DFT results

a learned potential, quasi-harmonic to first order, on a structure that the potential relaxed and DFT didn't gives La3Ag3Sb4 (space group I-43d) an αL (directional avg., 300 K, ML potential) of 12.5 10⁻⁶/K, an average coefficient of linear thermal expansion between 300 and 1000 K from a machine-learned interatomic potential of 12.8 10⁻⁶/K, a MLIP-predicted mode-averaged Gruneisen parameter at T = 300 K of 1.83, a thermal pressure coefficient at 300 K from a machine-learning potential of 2.86 MPa/K, an axial thermal expansivity along a at T = 300 K using a machine-learned force field of 12.5 10⁻⁶/K and a linear thermal expansion coefficient along the b axis at 300 K from a machine-learned potential of 12.5 10⁻⁶/K.
HSE06 predicts that W2Se3S (space group P3m1) has a calculated minimum direct energy gap of 1.65 eV.
r²SCAN+rVV10 gives VW7 (space group Im-3m) a bulk modulus K of 312 GPa.
r2SCAN gives HfTeS (space group P-3m1) a ΔEf of -1.4 eV/atom.